Computed values

## Ni3IrGe4 [#6], (011) surface, sites: 1
RPA, on RPBE's structures results
RPA adsorption energy of H: -0.20 eV

## ThHfPd6 [#194], (0001) surface, sites: 2
RPA, on RPBE's structures results
RPA adsorption energy of H: -0.68 eV
CO adsorption energy E_ads calculated within the random-phase approximation (RPA): -0.69 eV
E_ads(H) − E_ads(CO) (RPA): 0.01 eV

## Hf2TaC3 [P-3m1], (11-22) surface, sites: 1
RPA, on RPBE's structures results
RPA adsorption energy of H: -1.07 eV

## MgFe2Ir2 [#129], (001) surface, sites: 1
RPA, on RPBE's structures results
RPA adsorption energy of H: -0.07 eV